At the r2SCAN ΔSCF on r2SCAN+rVV10 geometries level, a surface Cu atom (bonded to 9 Cu, and to Sn of the adsorbate; level with the adsorbate-free surface's top heavy atom; one of 3 alike) beside reacted SnH4 (split into H2Sn (on Cu) and 2 × H (on Cu)) on bare Cu(111) (coverage 1.14 per nm²) (remark: its lab check passed, but had no case like this; other products may be lower) shows a BE(Cu 2p3/2) relative to the Fermi edge with single-line experimental calibration of 932.82 eV, a ΔEB(Cu 2p3/2) relative to the substrate line of 0.02 eV, a Cu 2p3/2 BE shift from the substrate line (initial-state part only) of -0.01 eV and a relaxation contribution to the Cu 2p3/2 chemical shift with respect to the substrate peak of 0.03 eV.